Simulation summary

Crystal & Symmetry & Case & Functional & Remark & Result \\
\hline
CHCHCCH(O)CH₂CHCC on the (100) surface of rhodium & - & - & rev-vdW-DF2 & - & shortest interfacial C–Rh bond, adsorbate C to surface Rh 1.92 Å; shortest interfacial O–Rh bond, adsorbate O to surface Rh 2.07 Å; maximum C-C bond length within the adsorbate 1.53 Å; intra-adsorbate C–O bond length 1.46 Å \\
w-aluminium nitride & - & substitutional Os on the Al site, charge -1, spin 1, about C3v symmetry, nucleus: N with 4 Al at 1.88 to 1.90 Å, 3.61 Å from the atom with the most spin, mean of 3 alike & HSE06 hybrid DFT & - & ¹⁴N HFC principal value Aii (lowest in magnitude) 0.86 MHz; principal component of A(¹⁴N) with the second-largest magnitude 0.97 MHz; A(¹⁴N) principal value (largest in magnitude) 1.61 MHz; core contribution to A_iso(¹⁴N) -0.13 MHz \\
fluorinated monoclinic HfO2(-111), with 18.3 F per nm² & - & surface F atom (bonded to Hf, and to Al of the adsorbate; 0.1 Å above the adsorbate-free surface's top heavy atom) beside intact adsorbed AlEt3, coverage 0.76 per nm² & HSE06 ΔSCF on r2SCAN+rVV10 geometries & its lab check passed, but had no case like this; the surface is metastable, as it has a lower form; partly dissociated, with a bond stretched by over 18%; a bond of the surface opens & F 1s BE (vs. E_vac of the adsorbate-free surface, one-point calibration to experiment) 693.09 eV \\
hydroxylated α-cristobalite SiO₂(101) (single silanols, 4.9 OH/nm²) & - & band of the antisymmetric C-H stretch of CH2 bonded to C and Zn (one mode per cell) at the reacting site after the step O-SiMe3* + ZnEt2 → O-ZnEt* + SiMe3Et (earlier: SiMe3(NMe2) binds at O-H and loses NMe2 as HNMe2), 1.6 nm² cell & rev-vdW-DF2 & the product may have lower forms & average length of the stretching bonds 1.105 Å \\
SiH₃Cl(ads) → SiH₃(ads) + Cl(ads) on NbSi₂(101̄2) (Si termination, I precoverage 5.2 nm⁻²) & - & 1.53 nm² cell & harmonic transition-state theory on RPBE//rev-vdW-DF2 & the saddle has no imaginary mode on a rigid slab; the surface itself rearranges; the layer rearranges into a higher form than its reference, and a lower one may exist & log10 of the reactive sticking coefficient at 300 °C, neglecting site blocking by the layer -12.1 \\
elementary step SiH₂I₂* → SiH₂I* + I* on the Co/Si-terminated CoSi(100) surface precovered by 0.6 iPr-dad nm⁻² & - & 1.56 nm² cell, iPr-dad: 1,4-diisopropyl-1,4-diazabutadiene & harmonic transition-state theory on RPBE//rev-vdW-DF2 & - & base-10 logarithm of the per-site reverse rate constant in s⁻¹ at 300 °C and unit coverages 6.2; log10 of the reactive sticking coefficient at 300 °C, neglecting site blocking by the layer 0.0 \\
one adsorbed N atom on an Ag(100) substrate & - & - & r2SCAN+rVV10 & this method missed its lab check on barriers & activation energy for adatom hopping along the easiest direction 1.045 eV \\
clean adatom-covered Ge(111)-(2×2) surface & - & reaction Si3H8(g) → Si3H7* + H* (dissociative adsorption; Si3H7 goes to the Ge rest atom and H to the Ge adatom) at an adatom and the nearest rest atom (bare Ge and bare Ge), 1.66 nm² cell & transition-state theory on HSE06-D3(BJ)//r2SCAN+rVV10 & r2SCAN+rVV10 missed its lab check on barriers & base-10 logarithm of the rate constant (s⁻¹) at 300 °C, with the adsorbed state as the initial state 6.3; base-10 logarithm of the rate constant (s⁻¹) at 400 °C, with the adsorbed state as the initial state 7.0; base-10 logarithm of the rate constant (s⁻¹) at 500 °C, with the adsorbed state as the initial state 7.5 \\
sapphire (aluminum(III) oxide) & - & substitutional In on the Al site, net spin 1 μB at charge -1 and 0 μB at charge -2 & r2SCAN meta-GGA & one charge is never the lowest (negative U); such energies were too low in their lab check & vertical absorption energy for exciting an electron from the defect at charge -2 to the conduction band 1.92 eV; vertical photoluminescence energy for hole capture at charge -2 5.23 eV \\
gaseous Co((CH3)3CNH)(CO)3 & - & - & PBE0-D3(BJ)//ωB97X-D3(BJ) & a ground state's spin is unsure & ΔEST (singlet minus triplet) 18.6 kJ mol⁻¹ \\
bare Mo(110) & - & band of the in-plane vibration of H bonded to three Mo (the highest in wavenumber of 3 such; one mode per cell) at the reacting site before the step SiH2* → SiH* + H* (earlier: SiH4 dissociates at its bond to H, then the fragment gives H to the face), 1.1 nm² cell & r2SCAN+rVV10 & not checked against measurements & IR intensity per cell from the dynamic dipole normal to the surface 0.1 km/mol \\
amorphous oxide with a metal composition of In:Ga:Zn = 1:3:6 & - & Zn atom (bonded to 4 O; 2.86 Å from the defect) at an O vacancy (charge +2; the missing O was bonded to 1 In and 3 Zn; nearest metals Zn at 2.0 Å, Zn at 2.0 Å, In at 2.4 Å, Zn at 2.5 Å and Zn at 2.9 Å) & HSE06 on r2SCAN geometries & such values missed their lab check; a learned potential made the glass & C_Q (e²qQ/h) of ⁶⁷Zn -32.6 MHz \\
C & Fd-3m & interstitial B, net spin 0 μB at charge +1 and 1 μB at charge 0, in a metastable form at charge +1 & r2SCAN meta-GGA & such barriers missed their lab check, and real ones can be far lower & classical barrier for hole capture at charge state 0 (configuration-coordinate diagram) 0.80 eV; ΔEb for h⁺ capture (Marcus), initial charge state 0 0.74 eV \\
Al₀.₇₅Sc₀.₂₅N in the sodium chloride structure with Si occupying 4.17% of the cation positions and C occupying 4.17% of the anion positions & - & stress-free, one quasi-random Al34Sc12Si2C2N46 cell & r2SCAN meta-GGA & not checked against measurements & a 4.181 Å \\
amorphous oxide with a metal composition of In:Ga:Zn = 4:1:1 & - & O atom (bonded to 3 In at 2.03 to 2.13 Å) (the lower in coupling of 2 such), defect-free, quenched sample 7 & HSE06 on r2SCAN geometries & such values missed their lab check; a learned potential made the glass & ¹⁷O C_Q 5.63 MHz \\
polar orthorhombic (Pca21) Hf₀.₂₅Zr₀.₇₅O₂ with Sc on 12.5% of the cation sites and compensating vacancies on 3.12% of the O sites & - & stress-free, one quasi-random Zr21Hf7Sc4O62 cell & r2SCAN+rVV10 & - & mean Z* of Sc 3.95 e; mean Z* of Zr 5.31 e; mean Z* of Hf 5.19 e; mean Z* of O -2.64 e \\